Task: estimate the HSE06 result for a complex of substitutional boron on the silicon site and substitutional boron on the silicon site (B_{Si}–B_{Si}) in 3C-silicon carbide (F-43m, no. 216) (3C polytype, charge -1, spin 1/2, about Cs symmetry, nucleus: Si with 4 C at 1.87 to 1.90 Å, 1.87 Å from the atom with the most spin, mean of 2 alike).
Answer: ∫(ρ↑ − ρ↓) dV over the atom's Voronoi cell 0.011 electrons, s-orbital spin population in the atom's PAW sphere -0.003 electrons, p-orbital spin population in the atom's PAW sphere -0.006 electrons and atomic d spin population ρd (PAW sphere) 0.011 electrons

Q: What does HSE06 give for interstitial O near the a-Al2O3/a-In3GaZn2O8 interface (6.2 Å into the amorphous In3GaZn2O8 from interface 2, bonded to 1 In + 2 O at charge +2, bonded to 2 In + 1 Zn at charge -2) (remark: one site in one model; the defect moves or rebonds away from this site; its depth differs with its charge; this method missed its lab check)?
A: The Fermi-contact term A_iso for O-17, atom of highest spin density, q = -1 is -55.8 MHz.

Q: What does rev-vdW-DF2 with spin-orbit coupling give for a GaSe/SnSSe van der Waals heterostructure with GaSe below and SnSSe above, AbbA CbA stacked, SnSSe sequence S-Sn-Se from the bottom (sites lettered from the bottom, anions in capitals, strained to a common lattice) (remark: not checked against measurements)?
A: The valence band edge vs. the vacuum level above the top surface (at 0.21 of the way along Γ→K) is -5.702 eV, the VBM weight on layer 1 from the bottom is 86 %, the VBM weight on layer 2 from the bottom is 14 %, the conduction band edge at M with respect to the vacuum level above the slab is -5.316 eV, the layer-projected weight of the conduction band minimum (CBM) on layer 1 from the bottom is 5 % and the layer-projected weight of the conduction band minimum (CBM) on layer 2 from the bottom is 95 %.

Q: What does HSE06 give for substitutional silver on the zinc site (Ag_{Zn}) in sphalerite (zinc sulphide) (net spin 2 μB at charge +1 and 1 μB at charge 0) (remark: such values missed their lab check)?
A: The effective phonon energy ħΩ in charge state +1, along the +1/0 configuration coordinate is 12 meV, the structural relaxation energy of the q = 0 state from the atomic positions of the q = +1 state is 0.18 eV, the Huang–Rhys factor S for relaxation in charge state 0 from the geometry of charge state +1 is 9.2, the effective phonon energy ħΩ in charge state 0, along the +1/0 configuration coordinate is 14 meV and the luminescence band width at 0 K for capture of an electron by the defect with charge +1 is 0.16 eV.

Q: What does PBEsol on r2SCAN geometries give for calcium diffusing by the vacancy mechanism in ScAl (Pm-3m, no. 221) (on Sc's site, paired with a vacancy of Sc) (remark: the same calculation in r2SCAN missed its lab check; the whole cell distorts, so it may depend on the cell's size; an upper bound)?
A: The Q at fixed vacancy concentration is 1.69 eV.

Task: estimate the ωB97X-D3(BJ) result for an intermediate along the gas-phase pathway Si(OCH3)3(CH2CH2CH3) + Si(OH)(OSiH3)3 → Si(OH)(OCH3)2(CH2CH2CH3) + Si(OCH3)(OSiH3)3 (singlet, with both the old and the new bonds; second reactant: a molecular model of a lone silanol; surface modeled: silica).
Answer: Si-O distance (shorter bond that the reaction breaks) 1.84 Å, Si-O Mayer bond order (shorter bond that the reaction breaks) 0.80, Si-O distance (longer bond that the reaction breaks) 1.85 Å, Si-O Mayer bond order (longer bond that the reaction breaks) 0.62, Si···O separation for the shorter bond made in the reaction 1.77 angstrom and Si-O Mayer index, shorter of the reaction's new bonds 0.74

Task: estimate the r2SCAN result for an O atom (bonded to 4 In; 3.43 Å from the defect) at an O vacancy with one H 3.8 Å away (charge -1; as H on metal; the missing O was bonded to 3 In; the metals nearest to the vacant site are In at 1.8 Å, In at 1.9 Å, In at 2.2 Å, In at 3.5 Å and In at 3.5 Å) in a-In2O3 (remark: not checked against measurements; a learned potential made the glass; it may ionize in a larger cell; metals trap two of the electrons, and in HSE06 such forms are almost never as stable as charge +1; without the cell's charged background, about 0.2 eV higher per unit of positive charge; with the core hole its sign may differ).
Answer: initial-state ΔBE(O 1s) vs. the O mean in the defect-free film 0.10 eV and initial-state contribution to the O 1s binding energy shift, referenced to the same atom with no defect present -0.13 eV

Task: estimate the HSE06 result for a complex of substitutional niobium on the tin site and substitutional indium on the tin site (Nb_{Sn}–In_{Sn}) in rutile stannic oxide (charge +1, spin 1/2, about Cs symmetry, nucleus: Nb with 6 O at 1.90 to 2.05 Å, part of the defect, 5.02 Å from the atom with the most spin).
Answer: ∫(ρ↑ − ρ↓) dV over the atom's Voronoi cell 0.000 electrons

Q: What does r2SCAN+rVV10//rev-vdW-DF2 give for SiHCl3* → SiCl3* + H* on Si-terminated tetragonal WSi2(112) with 14.5 preadsorbed Si atoms/nm² (1.24 nm² cell) (remark: the same calculation in rev-vdW-DF2 missed its lab check on clean surfaces' barriers; the search may have missed a lower arrangement of the layer)?
A: The transition-state energy referenced to the vapour-phase reactant is 0.03 eV and the difference in gas-referenced transition-state energy between the covered and clean surfaces (covered − clean) is -0.08 eV.

Task: estimate the PBEsol on HSE06 geometries result for F on N's site next to F on N's site in wurtzite GaN (P63mc) (charge +1, spin 1/2, about C1 symmetry, nucleus: Ga with 3 N at 1.95 to 1.99 Å, with the most spin) (remark: this charge is never the stable one; the isotropic part lacks core polarization).
Answer: Fermi contact term for ⁶⁹Ga 998 MHz and ⁶⁹Ga anisotropic hyperfine parameter b (A∥ = a + 2b) 42.3 MHz

Q: What does HSE06 give for Ga on Al's site next to N on O's site in theta-Al2O3 (C2/m) (charge 0, spin 1/2, on the Al site with 4 O at a mean 1.77 Å and the O site with 3 Al at a mean 1.79 Å, about C1 symmetry, nucleus: Ga with 3 O at 1.82 to 1.86 Å and 1 N at 1.85 Å, part of the defect, 1.85 Å from the atom with the most spin) (remark: the isotropic part lacks core polarization)?
A: The Fermi contact term for ⁶⁹Ga is -130 MHz and the ⁶⁹Ga anisotropic hyperfine parameter b (A∥ = a + 2b) is 3.49 MHz.

Task: estimate the r2SCAN-D4//ωB97X-D3(BJ) result for Ga(CH3)2F + HF → Ga(CH3)F2 + CH4 (gas-phase protonolysis).
Answer: molar reaction enthalpy ΔrH at T = 298 K -106.3 kJ/mol

Q: What does HSE06 give for the Al adatom adsorbed above the outer S atomic plane of free-standing monolayer Janus 2H-MoSSe (remark: depends on the cell's size; not checked against measurements)?
A: The E_form (neutral, fcc Al reference) is 1.86 eV.

Q: What does r2SCAN+rVV10 give for a surface O atom (bonded to 2 Ta, and to Al of the adsorbate; 2.5 Å below the adsorbate-free surface's top heavy atom) beside the adsorbed product of the step O-H* + O-AlEt2* → (O)2AlEt* + C2H6 (earlier: AlEt3 monomer binds at O-H and loses Et as C2H6) on amorphous Ta2O5 with 4.7 OH per nm² (coverage 0.79 per nm²) (remark: one small patch, and a learned potential made the glass; the surface is metastable, as it has a lower form; the product may have lower forms)?
A: The length of the shortest oxygen–tantalum bond is 1.85 angstrom, the longest O-Ta bond distance is 2.37 angstrom and the interatomic distance of the O-Al bond (substrate to adsorbate) is 1.89 angstrom.

Q: What does binary-encounter-Bethe (BEB) theory on Hartree-Fock orbitals with an ωB97M-V threshold give for gaseous Mo(OMe)3 (name: trimethoxomolybdenum) (remark: not checked against measurements)?
A: The rate coefficient for ionization by electron impact (Maxwell–Boltzmann distribution, k_BT_e = 2 eV) is 5.2e-16 m³/s and the rate coefficient for ionization by electron impact (Maxwell–Boltzmann distribution, k_BT_e = 3 eV) is 3.5e-15 m³/s.

Task: estimate the r2SCAN+rVV10 result for the short-circuited Zr(0001)/Pca2_1-Hf0.5Zr0.5O2(001)/Zr(0001) heterostructure (8 cation planes thick, ordered alloy, hcp Zr strained to fit the film, abrupt single-domain model, polarization counted from cubic fluorite, polarized from bottom to top, with one O moved from the film's outermost layer into the electrode at the top interface, one per 79 Å², neutral cell, planes counted from the interface that the polarization points away from) (remark: not checked against measurements; the electrode is strained by up to 6.6%; an electrode reconstructed).
Answer: energy shift of the bands in cation layer 1 upon defect formation (EF set to zero) -0.02 eV, energy shift of the bands in cation layer 2 upon defect formation (EF set to zero) -0.06 eV, energy shift of the bands in cation layer 3 upon defect formation (EF set to zero) -0.09 eV, energy shift of the bands in cation layer 4 upon defect formation (EF set to zero) -0.12 eV, energy shift of the bands in cation layer 5 upon defect formation (EF set to zero) -0.14 eV and energy shift of the bands in cation layer 6 upon defect formation (EF set to zero) -0.18 eV